Simulation summary

HSE06 ΔSCF on r²SCAN+rVV10 geometries gives a Zr atom (in Cl3Zr; bonded to 3 Cl, and to 3 O of the surface) of the adsorbed product of the step O-H* + ZrCl4 → O-ZrCl3* + HCl on HfO2(-111) (monoclinic, hydroxylated, 2.3 terminal OH nm⁻² + 2.3 bridging OH nm⁻²) (coverage 0.76 per nm²) (remark: its lab check passed, but had no case like this; its calibration, in a metal, may not carry over; the product may have lower forms; less sure for a transition metal in a compound) a BE(Zr 3d5/2) relative to E_vac of the surface prior to adsorption (single-line experimental calibration) of 187.27 eV.
LAK on r²SCAN geometries predicts that an In atom (neighbours O at 2.07, 2.10, 2.15 and 2.25 Å; nearest metal Zn at 2.95 Å; 1.9 Å from the defect) with the most spin in its sphere at an O vacancy (charge +1; the missing O was bonded to 2 In, 1 Ga and 1 Zn; nearest metals In at 1.9 Å, Zn at 2.2 Å, Ga at 2.3 Å, In at 2.8 Å and Zn at 3.7 Å) in amorphous In-Ga-Zn oxide (In:Ga:Zn = 2:1:3) (remark: a learned potential made the glass; this form is never the stable one in HSE06) has an atomic s spin population ρ_s in the PAW sphere of 0.091 electrons, an α minus β p-electron population in the atom's PAW sphere of 0.088 electrons and a n_d↑ − n_d↓ in the atom's PAW sphere of 0.003 electrons.
HSE06 ΔSCF predicts that an O atom (bonded to 3 Al at 1.73 to 1.89 Å; 2.7 Å from the defect's centre; 5.2 Å into the amorphous Al2O3 from the interface at the Ga face (0001) of Al0.25Ga0.75N) at an O vacancy (charge +2; 3.2 Å into the amorphous Al2O3 from the interface at the N face (000-1) of Al0.25Ga0.75N) in a stack of Al2O3/Al0.25Ga0.75N(0001) (remark: atoms' shifts narrowly missed their lab check; one small model of the interface; the glass has partly ordered; includes a wider rearrangement of the stack; atoms move off their sites) has an O 1s binding energy shift with respect to the same atom without the defect of 1.37 eV.
scalar-relativistic MP2 gives an isolated pair of neutral Al and Pd atoms (lowest electronic state found, relative to the separate atoms) (remark: not checked against measurements) an interaction energy at a separation of 1.8 Å of -1.481 eV and an interaction energy at a separation of 2 Å of -2.834 eV.
HSE06 on r²SCAN geometries gives an H on metal at an O vacancy holding one H (charge -1; with two electrons trapped on metals) in a-In–Ga–Zn–O with cation ratio In:Ga:Zn = 1:2:1 (remark: such values missed their lab check, which had only other elements; a learned potential made the glass; some sites may ionize in a larger cell; some sites aren't minima in HSE06; some sites include a lasting rearrangement of the glass; most sites are probably less stable than at charge +1) an absolute ²H quadrupole coupling constant C_Q, averaged over 12 sites of 0.071 MHz, an unsigned quadrupolar coupling C_Q of the ²H nucleus, lowest value among 12 sites of 0.030 MHz, a highest absolute value of C_Q(²H) across 12 sites of 0.092 MHz and a ²H NQCC (C_Q) magnitude scatter (1σ, N = 12 sites) of 0.018 MHz.
DFT (r2SCAN) gives N on O's site next to a vacancy of Al in θ-Al2O3 (space group C2/m) (in its lowest form at each charge) (remark: not checked against measurements) a transition level (0/2-) above E_v of 1.70 eV, a rate of change with pressure of E_T − E_V for the (0/-2) level of -8 meV/GPa and a pressure dependence of the (0/-2) level depth below E_C, d(E_C − E_T)/dP of 53 meV/GPa.
r²SCAN+rVV10 gives a 6-atom Re cluster on graphene (unreacted with the surface) (remark: this method missed its lab check) an energy of the heaped or upright form less the flat-lying form of -3.97 eV.
r²SCAN+rVV10 predicts that regular indium-oxygen bond near the interface of amorphous HfO2 on amorphous In3GaZn2O8 (2.3 Å into the amorphous In3GaZn2O8 from interface 1, total charge 0, reaction: among the atoms of In-O + HF, a step that breaks O-H and forms O-H) (remark: one path at one site in one model; a more direct path may be much lower; not checked against measurements) has an E_TS − E(site⁰) − E(HF, gas) of 0.86 eV.
PBEsol ΔSCF on r²SCAN geometries predicts that interstitial F next to interstitial F in InGaZnO4 (space group P2/m) (Ga and Zn ordered in rows, charge 0, on the O site with 2 Ga at 1.89 to 1.90 Å and 2 Zn at 1.99 to 2.34 Å, atom: O with 1 O at 1.47 Å, 1 Ga at 1.94 Å and 1 Zn at 1.95 Å, part of the defect) (remark: such values missed their lab check; less sure, as charge may have moved towards the hole) has an O 1s core-level binding energy shift relative to the average over O sites in the perfect crystal of 1.87 eV.
LAK predicts that interstitial Cl in a stack of amorphous SiO2 between Ru(0001) electrodes with 1.1 more O per nm² (1.9 Å from the electrode's outer plane at interface 1, 10.5×10¹³ per cm²) (remark: one site in one model; not checked against measurements) has a ΔE_f at the gate-electrode Fermi level, Cl2 molecules as reference of -2.61 eV.
LAK on r²SCAN geometries gives the P6₃mc phase of ZnO with 2.08% of its zinc atoms replaced by molybdenum (8.8×10²⁰ cm⁻³) (periodic array of neutral dopants, at the undoped r2SCAN lattice, no spin-orbit coupling) (remark: the same calculation in HSE06 missed its lab check) a m_opt,∥c (undoped host, RBA, matched electron concentration) of 0.508 m0 and a Drude effective mass transverse to the c axis of the dopant-free host with the same number of electrons in rigid bands of 0.526 m0.
harmonic transition-state theory on optB88-vdW//rev-vdW-DF2 gives the reaction cyclo[C(CHCH2)CHCHCHCH]* → cyclo[C(CHCH)CHCHCHCH]* + H* on Ir(211) (remark: the same calculation in rev-vdW-DF2 missed its lab check on barriers) a decadic logarithm of the forward rate coefficient in s⁻¹ at 200 °C of 5.8, a decadic logarithm of the forward rate coefficient in s⁻¹ at 300 °C of 7.0, a decadic logarithm of the forward rate coefficient in s⁻¹ at 400 °C of 7.9 and a log10 of the backward rate constant in site⁻¹ s⁻¹ at 300 °C and unit coverages of 7.8.
RPBE on rescaled r²SCAN geometries predicts that the Mn_Al–F_Al pair (with F off-center) in cubic aluminium (space group Fm-3m, #225) (108-site supercell, 4.40 Å apart, on lattice sites 4.88 Å apart, sharing 1 host neighbour, F beside 3 Al) (remark: the same calculation in r2SCAN missed its lab check on indium's pairs in Cu and Ag; takes r2SCAN's k-mesh correction, which is too large for this functional; may include binding to the vacancy beside F; may not be converged with the k-mesh) has a binding energy (positive for attraction) of 0.064 eV.
hybrid DFT (HSE06) gives Ca/Zr co-substituted wurtzite AlN with cation-site fractions of 12.5% Ca and 12.5% Zr (stress-free, one quasi-random Al36Ca6Zr6N48 cell) a static dielectric constant perpendicular to c at fixed strain of 9.50 and a static dielectric constant along c at fixed strain of 12.22.
r²SCAN+rVV10 predicts that the reaction Hf-O-H* + GaMe3 → Hf-O-GaMe2* + CH4 (next cycle's ligand exchange; following O-H* + HfCl4 → O-HfCl3* + HCl and then O-HfCl3* + H2O → O-HfCl2(OH)* + HCl and then O-HfCl2(OH)* + H2O → O-HfCl(OH)2* + HCl and then O-HfCl(OH)2* + H2O → O-Hf(OH)3* + HCl; the grafted Hf is bonded to one O and one OH of the surface) on SiO2(101) surface (α-cristobalite) bearing 4.9 OH/nm² as single silanols (1.63 nm² cell) has a new Ga-O bond length in the product of 1.84 angstrom.
rev-vdW-DF2 predicts that the reaction NH2* → NH* + H* on Ni/Si-terminated NiSi(111) (remark: not checked against measurements) has a ΔE of reaction with adsorbates at infinite separation of -0.21 eV.